First-principles data

compound, space group, system, experiment, theory, remark, electron affinity [eV]
HfGeO4, Cmmm, "(100) surface, 6.5 Å film", -, DFT-PBE, -, 6.2
AuGaO3(010), Cc, 18.8 Å thin film, -, HSE06@PBE, -, 4.6
Be2PI, R3m, "sheet, 1 layer", -, DFT (LDA), doubtful, 2.9
LiCuBr2, P-4m2, "2D form, number of layers: 2", -, DFT-HSE06, -, 2.8
MgSnCS(11-20), R3m, 5.7 Å thin film, -, DFT-HSE06, -, 3.1
W2SeTe3, C2/m, "2D form, thickness 1 layer", -, DFT-PBEsol, doubtful, 3.5
BaSbBr, Fdd2, "(010) surface, 10.2 Å film", -, PW91, -, 3.2
LaCuOTe(100), P4/nmm, 8.4 Å thin film, -, DFT-PBE, -, 2.0
AsSbCl3I3, -, sheet, -, DFT-PBE, doubtful, 4.1
r-BN, R3m, "sheet, 2 layers", "BN (cubic, F-43m): electron affinity = -0.3 eV", DFT-PBE, doubtful, 1.3
wurtzite GaP, P63mc, "(10-10) surface, 6.7 Å film", "GaP (cubic, F-43m): electron affinity = 4 eV", DFT-PBE, -, 3.8
GaAl2P3(11-20), P3m1, 3.9 Å thin film, -, HSE06@PBE, -, 3.5
Y2Sc3AlN6(010), C2/m, 9.7 Å thin film, -, DFT (LDA), -, 2.0
Ga6Te3SeS2, -, 2D form, -, PBE+D4, doubtful, 4.1
ZrO2(100), C2/m, 6.3 Å thin film, ZrO2 (phase not stated): electron affinity = 2.5 eV, DFT (LDA), -, 3.5
SnSi2Ge3(010), Imm2, "hydrogen-terminated film, 18.2 Å thick", -, DFT-PBEsol, -, 3.7